Crystal	Space group	Functional	Computed band gap [eV]
Al2GaN2As	I-4m2, #119	PBEsol+D3(BJ)	0.0